Calculated properties

compound & symmetry & system & functional & remark & substitutional energy [eV] \\
\hline
GaBP$_2$ & P$\bar{4}$m2 & Fe-for-Ga substitution (FeGa), on 1 of 8 sublattice sites & RPBE & doubtful: it includes the strain energy of another functional's geometry & 0.41 \\
W2Mo2SSe7 & P3m1 & Nb substituting for W (site 2 of 2), 1 in 6 & DFT (LDA) & doubtful: it includes the strain energy of another functional's geometry & -0.96 \\
WMoTe4 & P-6m2 & Ta substituting for Mo, 1 in 4 & SevenNet-l3i5 (machine-learned potential) & doubtful: it includes the strain energy of another functional's geometry & 0.15 \\
BeNaAs & P6$_3$/mmc & Fe-for-Be substitution (FeBe), on 1 of 8 sublattice sites & MS2 & doubtful: it includes the strain energy of another functional's geometry & 1.74 \\
3R-MoSe2 & R3m & As substituting for Se (site 1 of 2), under -0.75% of biaxial strain in the (0001) plane, 1 in 24 & DFT-PBE & doubtful: it includes the strain energy of another functional's geometry & 1.74 \\
AlGaAs2 & P4/mmm & Si substituting for Al, 1 in 8 & SevenNet-0 (machine-learned potential) & - & 0.89 \\
C15 V$_2$Hf & - & Ta-for-Hf substitution (Ta$_{\mathrm{Hf}}$), on 1 of 8 sublattice sites & DFT (LDA) & doubtful: it includes the strain energy of another functional's geometry & -0.34 \\
tetragonal WSi$_2$ & I4/mmm & Al-for-Si substitution (AlSi), on 1 of 18 sublattice sites & revPBE & - & 0.08 \\
Sc2InAlN4 & P2/m & Sr substituting for Sc (site 1 of 2), under -0.5% of biaxial strain in the (001) plane (on the ordered crystal's own axes), 1 in 8 & DFT-r2SCAN & doubtful: it includes the strain energy of another functional's geometry & 6.60 \\
ZnAl2O4 & I41/amd & Pb substituting for Al, 1 in 8 & DFT-PBE & doubtful & 7.81 \\
Ga$_2$SeS & P$\bar{6}$m2 & Br-for-Se substitution (BrSe), on 1 of 8 sublattice sites & DFT (LDA) & doubtful: it includes the strain energy of another functional's geometry & 0.73 \\
Zn$_2$Cd$_4$S$_3$Se$_3$ & P3m1 & As-for-S substitution (AsS) (next to 1 Cd and 3 Zn), on 1 of 9 sublattice sites & DFT-PBEsol & doubtful & 2.01 \\